Simulation summary

r²SCAN molecular dynamics gives the recoil ejection of SiO from the surface of 2×1-reconstructed Si$_{0.5}$Ge$_{0.5}$(100) with one H on each dimer atom, modified by adding O at 19.6 per nm² (kick along the outward normal to the group SiO as a whole with ligands that it shared with its neighbours, which has 2 Si-O, 1 Si-Ge and 1 O-Si bonds to the surface and whose Si lies 4.75 Å below the highest atom, 1.22 nm² cell at 0 K, one trajectory after a recoil of 16.37 eV) (remark: may be off, as the trajectory didn't conserve energy well) a mag. moment on the SiO (atomic spheres, 121.59 fs) of 0.00 μB, a mag. moment on the SiO (atomic spheres, 154.59 fs) of 0.00 μB, a mag. moment on the SiO (atomic spheres, 192.09 fs) of 0.00 μB, a mag. moment on the SiO (atomic spheres, 229.59 fs) of 0.00 μB and a mag. moment on the SiO (atomic spheres, 265.59 fs) of 0.00 μB.